Sc12GaAl3 (P4/mmm), neutral Sc vacancy (site 4 of 5), 32-atom cell, from the pure elements by DFT (PBEsol) → defect formation enthalpy ΔH_f 1.5 eV
Sr2Bi2O2Te3 (C2/m), neutral O vacancy, 27-atom cell, from the pure elements by DFT (r2SCAN) → defect formation enthalpy ΔH_f 3.8 eV